Simulation summary

formula; symmetry; system; functional; remark; result
α-cristobalite SiO2(101) with 4.9 single silanols per nm²; -; "band of the O-H stretch of weakly hydrogen-bonded OH bonded to Si (the lower in wavenumber of 2 such; one mode per cell) at the reacting site before the step O-H* + Ir(MeCp)(chd) → O-Ir(chd)* + MeCpH (chd = 1,3-cyclohexadiene), 1.6 nm² cell"; DFT-PBEsol; such values missed their lab check in r2SCAN+rVV10; harmonic frequency 3494 cm-1
amorphous InGaZnO4 with a surface OH density of 6.9 nm⁻²; -; "band of the skeletal bend at N bonded to two C and Si (mixed with the torsion of CH3 bonded to C; skeletal bend at CH2 bonded to C and N; the lower in wavenumber of 2 such; one mode per cell) at the reacting site before the step O-H* + O-SiH2(NEt2)* → (O)2SiH2* + HNEt2 (earlier: SiH2(NEt2)2 binds at O-H and loses NEt2 as HNEt2), 1.2 nm² per periodic cell"; DFT-PBEsol; "such values missed their lab check in r2SCAN+rVV10; one small patch, and a learned potential made the glass"; harmonic frequency 293 cm-1
magnesium monoxide (MgO); -; Mg-site B adjacent to O-site F (BMg–FO), charge +2, Cs symmetry, local vibrational mode: the highest of 4; RPBE at r2SCAN's lattice; its lab check passed, but had no case like this; harmonic vibrational frequency 1145 cm-1
hydroxylated α-Al2O3(0001), with 15.3 bridging OH per nm²; -; band of the umbrella of CH3 bonded to C (one mode per cell) at the reacting site after the step O-H* + Si(nPr)Cl3 → O-Si(nPr)Cl2* + HCl, 1.4 nm² cell; r2SCAN+rVV10; "such values missed their lab check in r2SCAN+rVV10; the product may have lower forms"; harmonic frequency 1392 cm-1
hydroxylated m-HfO2(-111) with 2.3 terminal and 2.3 bridging OH groups per nm²; -; "band of the Hf-O stretch of O bonded to Hf and Si (mixed with the antisymmetric Hf-O stretch of O bonded to three Hf and Si; Si-O stretch of O bonded to three Hf and Si; one mode per cell) at the reacting site after the step O-H* + Si(nPr)Cl3 → O-Si(nPr)Cl2* + HCl, 1.3 nm² per periodic cell"; r2SCAN+rVV10; "such values missed their lab check in r2SCAN+rVV10; the product may have lower forms"; "harmonic frequency 621 cm-1; vibrational wavenumber in the harmonic approximation with hydrogen exchanged for deuterium 620 cm-1"
β-Si3N4(0001) surface terminated with 6.0 NH2 and 6.0 NH per nm²; -; "band of the skeletal bend at C bonded to three C and N (mixed with the skeletal bend at Mo bonded to four N; rock of CH3 bonded to C; one mode per cell) at the reacting site after the step N-H* + Mo(NtBu)2(NMe2)2 → N-Mo(NtBu)2(NMe2)* + HNMe2, 1.5 nm² per periodic cell"; DFT-PBEsol; "such values missed their lab check in r2SCAN+rVV10; the product may have lower forms"; harmonic frequency 447 cm-1
(2×1)-reconstructed Si(001) with all other surface sites left bare; -; band of the bend of SnH bonded to three Si (2 modes per cell) at the reacting site before the step H* + H* → H2(g) (at the two atoms of one dimer (Si-H and Sn-H)), 2.4 nm² per periodic cell; DFT-PBEsol; -; intensity-weighted band center in the harmonic approximation 441 cm-1
gallium mononitride (GaN); -; Ga-site B adjacent to Ga-site Mn (BGa–MnGa), charge +1, C1 symmetry, local vibrational mode: the 4th highest of 10, mostly of atoms other than the defect's B, in a phonon gap; DFT (r2SCAN); its lab check passed, but had no case like this; harmonic vibrational frequency 523 cm-1
hafnium(IV) silicate (HfSiO4); I41/amd; O-site F adjacent to a Hf vacancy (FO–VHf), charge -1, C1 symmetry, local vibrational mode: the highest of 3 found about its light atoms, mainly a stretch of Si-F, in a phonon gap; HSE06 at r2SCAN's lattice; its lab check passed, but had no case like this; harmonic vibrational frequency 843 cm-1
pristine Ru(0001); -; "band of the twist of CH2 bonded to three Ru (mixed with the antisymmetric Ru-C stretch of CH2 bonded to three Ru; one mode per cell) at the reacting site after the step Me* → CH2* + H* (earlier: Me is adsorbed alone), 1.0 nm² per periodic cell"; r2SCAN+rVV10; "such values missed their lab check in r2SCAN+rVV10; the product may have lower forms"; harmonic frequency 423 cm-1